Calculated properties

[HSE12] InTiF5 [Imm2], (010) surface, 4.5 Å film: theoretical energy band gap = 3.89 eV
[PBEsol] rhombohedral AgInSe2 (AISe) [R-3m, #166], Au_Ag center, 1 out of 7: unit-cell parameter a = 3.945 Å, c-axis length = 19.27 Å, average bond length at the dopant site (6 nearest neighbors) = 2.747 Å, relative change in volume per atom = -0.063 %
[r²SCAN] C40 CrSi2 [P6222], Nb substituting for Si, 1 in 18: theoretical energy gap between occupied and unoccupied states = 0.000 eV
[HSE06] MnAuZn2 [I-4m2], (100) surface, 6.0 Å film (remark: doubtful): near-EF spin polarization = 7.39 %
[optB88-vdW] SrCuTaS4 [P21/m], Pd substituting for Cu, 1 in 4: net spin magnetization integrated over the cell = 0.999 μB, largest single-site spin moment (m_max) = 0.427 μB
[BEEF-vdW] MnSnF6 [P-1], Fe substituting for Mn, 1 in 4: net spin magnetization integrated over the cell = 1 μB, largest single-site spin moment (m_max) = 4.593 μB
[LDA] orthorhombic Ta2NbWS8 [Pmm2, #25], As_S center (site 4 of 4), 1 out of 32: mean density of states in a window of roughly ±0.4 eV centred on EF = 0.572 states/eV per atom
[r²SCAN] monoclinic Ti10CuSb5 [C2, #5], neutral Va_Ti center (6-fold site), 32-site supercell: mean density of states in a window of roughly ±0.4 eV centred on EF = 0.929 states/eV per atom
[PBEsol] In2S3 [Imm2], (100) surface, 11.8 Å film: specific surface energy = 0.42 J/m^2
[PBEsol] trigonal Ni2AgCuIn2 [P3m1, #156], (11-20)-oriented surface, 8.7 Å thick film: specific surface energy = 1.08 J/m^2
[r²SCAN] monoclinic Pt5In [C2/m, #12], (1 0 0)-oriented surface, 9.2 Å thick film: average nearest-neighbor distance = 2.751 Å, vertical distance between the film's topmost and bottommost nuclei = 7.291 Å, minimum nearest-neighbour distance = 2.730 Å
[SevenNet-l3i5 (machine-learned potential)] AcHO2 [P21] (remark: doubtful): enthalpy of formation = -2.53 eV/atom